compound & symmetry & case & theory & remark & surface energy σ [J/m^2] \\
\hline
(10$\bar{1}$0)-oriented caesium hexafluorozirconate surface & P$\bar{3}$m1 & 16.1 Å thick & LDA & - & 0.24 \\
(11$\bar{2}$0)-oriented silver cobaltite surface & R$\bar{3}$m & 7.1 Å thick & PBEsol & - & 1.55 \\
(0001)-oriented C40 chromium disilicide surface & P6$_{2}$22 & 8.5 Å thick & PBE & doubtful & 1.90 \\
(110)-oriented zincblende gallium mononitride surface & F$\bar{4}$3m & 9.5 Å thick & r2SCAN+SOC & doubtful: it includes the strain energy of another functional's geometry & 2.02 \\